Simulation summary

r2SCAN+D3(BJ)-ATM run on YZnPS, 2D sheet finished: ionization energy = 6.5 eV
PBEsol run on (1 0 0) ordered HgSe0.5Te0.5 surface (P-4m2, #115), 15.7 Å thick film finished: ionization energy = 4.9 eV
r2SCAN+D3(BJ) run on bismuth orthoborate (BiBO3) (P21/c, #14), (0 0 1) surface, 7.9 Å thick film finished: ionization energy = 5.9 eV
r2SCAN+rVV10 run on (1 1 0) intermetallic ThNiPb surface (F-43m, #216), 13.9 Å thick film finished: ionization energy = 3.6 eV
r2SCAN run on Zr2TiO6 (zirconium titanium oxide) (P42/mnm, #136), (1 0 0) surface, 7.1 Å thick film finished: ionization energy = 7.8 eV
r2SCAN+D3(BJ) run on BaMo2F8 (barium molybdenum fluoride) (Immm, #71), (0 1 0) surface, 12.5 Å thick film (remark: not the ground state) finished: ionization energy = 5.4 eV
HLE17 run on YPSe4 (P-1, #2), 2D sheet, 1 monolayer finished: ionization energy = 7.5 eV
BEEF-vdW run on (0 0 1) α-rubidium telluride surface, 10.9 Å thick film finished: ionization energy = 3.4 eV; vs experiment: Rb2Te (phase not stated): ionisation energy = 3.7 eV (photoemission threshold)
LAK run on CsAlTe2 (cesium aluminum telluride) (I4/mcm, #140), (1 0 0) surface, 13.4 Å thick film finished: ionization energy = 5.4 eV
r2SCAN run on Ba2SrIn2As4 (barium strontium indium arsenide) (C2/m, #12), (0 1 0) surface, 6.5 Å thick film finished: ionization energy = 3.3 eV
r2SCAN run on InAlSe3 (indium aluminum selenide), neutral vacant selenium site (VSe) (next to 3 Al) in a sheet, calculated in a cell of 45 atoms (remark: doubtful) finished: ionization energy = 6.5 eV
r2SCAN run on PbF3, (001) film, about 9 Å thick finished: ionization energy = 8.6 eV
PBEsol run on (0 1 0) Cu2HgGeS3Se surface (Cm, #8), 3.9 Å thick film finished: ionization energy = 5.8 eV
HSE06 run on ordered GaP0.5As0.5, thin film exposing the (010) face, thickness ≈ 14 Å, indexed as {11-20} in the underlying hexagonal cell, N substituted for the outermost As finished: ionization energy = 4.8 eV
r2SCAN run on BaWN3 (barium tungsten nitride) (C2/m, #12), (0 1 0) surface, 3.9 Å thick film finished: ionization energy = 2.9 eV
TASK run on (1 0 1) beta-silver cadmium iodide surface (I-42m, #121), 17.0 Å thick film finished: ionization energy = 6.4 eV
vdW-DF-C09 run on Hf4ZrS5Se5 (Cm, #8), 2D sheet, 2L (remark: doubtful) finished: ionization energy = 5.8 eV
PBEsol run on (11-20) Pb4CdSTe4 surface (R-3m, #166), 6.6 Å thick film finished: ionization energy = 4.6 eV
TASK run on (11-20) ordered GaP0.4Sb0.6 surface (R3m, #160), 6.2 Å thick film finished: ionization energy = 5.0 eV
r2SCAN+rVV10 run on (1 1 0) beta-Sr2GeN2 surface, 9.7 Å thick film finished: ionization energy = 2.7 eV
LDA run on (0 1 0) ordered Cd0.25Zn0.75S surface (Cm, #8), 5.8 Å thick film finished: ionization energy = 6.2 eV
PBEsol run on KBiSe2 (R3m), (11-20) surface, 8.4 Å film finished: ionization energy = 4.5 eV
r2SCAN run on LaIrSbO6 (P312), (11-20) surface, 5.3 Å film finished: ionization energy = 5.8 eV
r2SCAN+D3(BJ)-ATM run on CdI2 (R-3m), sheet, 4 layers finished: ionization energy = 6.6 eV
rev-vdW-DF2 run on ordered GeSe0.5Te0.5 (R3m, #160), 2D sheet, 1 monolayer (remark: doubtful) finished: ionization energy = 4.3 eV
LDA run on LiScI4 (C2/m), sheet, 4 layers finished: ionization energy = 6.3 eV
r2SCAN run on YAgSe2 (P212121), (001) surface, 20.4 Å film finished: ionization energy = 6.0 eV
HSE12s run on (0 1 0) Ga2SSe2 surface (Cm, #8), 11.3 Å thick film finished: ionization energy = 6.7 eV
PBEsol run on (1 0 0) In6P5As surface (C2, #5), 6.3 Å thick film finished: ionization energy = 5.1 eV
HISS run on ScSbO4 (P21/c), (001) surface, 5.3 Å film finished: ionization energy = 8.7 eV
r2SCAN run on (1 0 0) Zn4O3S surface (I-42m, #121), 11.9 Å thick film finished: ionization energy = 4.8 eV
optPBE-vdW run on InGa2Al2Sb5 (indium gallium aluminum antimonide) (Cm, #8), (0 1 0) surface, 8.8 Å thick film finished: ionization energy = 4.9 eV